1. Sc2CoAgSn2 [P3m1]: r²SCAN calculated band gap with spin-orbit coupling 0.00 eV
2. C9H12N4S [P-1, no. 2]: r²SCAN+rVV10 distance to the next valence band 0.00 eV
3. SmHP4O12 [P-1]: r²SCAN mean electron effective mass 0.54 electron masses
4. Ba2PrNbO6 [R-3]: r²SCAN electrons per atom (filled shells, O 2p) 5.0, band centre from the valence band top (filled shells, O 2p) -1.44 eV
5. Li4TlBiO6 [C2, no. 5]: r²SCAN mean Bader basin volume (Li) 3.3 Å³, mean Bader basin volume (Tl) 15.0 Å³, mean Bader basin volume (Bi) 12.2 Å³, mean Bader basin volume (O) 15.0 Å³
6. LiAcRuH6 [P-6m2, no. 187]: r²SCAN hole mass (in the ab plane) 2.7 m_e, hole mass (along c) 1.2 m_e
7. In2SiF8 [C2/m, no. 12]: r²SCAN+rVV10 nearest neighbours (Si–F) 1.68 Å, nearest neighbours (In–F) 2.03 Å
8. Mg5Al2Sb6 [Pbam, no. 55]: r²SCAN+rVV10 elastic constant (C11) 69.0 GPa, elastic constant (C12) 36.8 GPa, elastic constant (C13) 21.3 GPa, elastic constant (C22) 78.3 GPa, elastic constant (C23) 32.3 GPa, elastic constant (C33) 93.3 GPa
9. Cs2Yb2BiAs [P4mm]: r²SCAN+rVV10 shifted to the HSE06 gap refractive index at 589 nm (across c) 3.15, refractive index at 589 nm (along c) 3.04
10. Zr2CuGe [P21/m]: r²SCAN magnetisation 0.057 T, spin polarisation at Fermi level -6 %
11. Sc6CoAl2 [P-62m]: r²SCAN plasma frequency 2.57 eV, rms Fermi velocity 3.12 ×10⁵ m/s, resistivity times mean free path 25.8 ×10⁻¹⁶ Ω m², lowest plasma frequency 1.59 eV, highest plasma frequency 3.84 eV, resistivity times mean free path along best axis 12.5 ×10⁻¹⁶ Ω m²
12. Rb2CaIrO6 [Fm-3m, no. 225]: r²SCAN volume 14.8 Å³ per atom
13. Ba6PdPtAu2 [R3]: r²SCAN electrons per atom (filled shells, Au 5d) 9.9, band centre from the Fermi level (filled shells, Au 5d) -4.73 eV
14. Sr3Rh4Sb4 [Immm, no. 71]: r²SCAN formation energy -0.81 eV per atom
15. Ca3NpN4 [I4/mmm, no. 139]: r²SCAN net magnetic moment 0.00 μB per atom
16. LaMn3Ge2 [P63/mmc, no. 194]: r²SCAN field gradient Vzz (La) -1.51 ×10²¹ V/m², field gradient's asymmetry (La) 0.00, quadrupole coupling size (La) 7.53 MHz, highest NQR line (La) 1.61 MHz, field gradient Vzz (Ge) 2.49 ×10²¹ V/m², field gradient's asymmetry (Ge) 0.00
17. Tl2SiS3 [C2/m, no. 12]: r²SCAN+rVV10 electron density of states mass 1.5 m_e, effective density of conduction states at 300 K 4.5e+19 per cm³, distance to the next conduction band 0.46 eV, hole mass 0.73 m_e, hole density of states mass 1.5 m_e, effective density of valence states at 300 K 4.7e+19 per cm³
18. NaReO2F2 [Cmcm, no. 63]: r²SCAN mean Bader basin volume (Na) 8.8 Å³, mean Bader basin volume (Re) 10.4 Å³, mean Bader basin volume (O) 14.5 Å³, mean Bader basin volume (F) 15.0 Å³
19. NdPd2Ge [Pnma, no. 62]: r²SCAN shear modulus 37.4 GPa, Young's modulus 102 GPa, Poisson ratio 0.36, density 9.30 g/cm³, hydrostatic bulk modulus 117 GPa, universal anisotropy index 0.30
20. Sr2CuAu2 [C2/m, no. 12]: r²SCAN states at Fermi level with spin-orbit coupling 0.47 per eV per atom
21. Ti4MnCo3 [P4/mmm, no. 123]: r²SCAN (remark: metallic, and in good metals electrons carry most of the heat) bulk over shear modulus 1.93, longitudinal sound speed 6.54 km/s, transverse sound speed 3.62 km/s, mean sound speed 4.03 km/s, Debye temperature 508 K, minimum lattice thermal conductivity 1.4 W/(m K)
22. CsMnPuI6 [P312, no. 149]: r²SCAN+U+rVV10 sizes of spin moments (with spin-orbit coupling, Mn) 4.63 μB, sizes of spin moments (with spin-orbit coupling, Pu) 4.75 μB
23. Na2Zn2(C2O4)3·2H2O [P21/c, no. 14]: HSE calculated least direct gap 5.29 eV, calculated band gap with spin-orbit coupling 5.29 eV
24. AgTe2F9 [P-1, no. 2]: r²SCAN calculated least direct gap with spin-orbit coupling 3.91 eV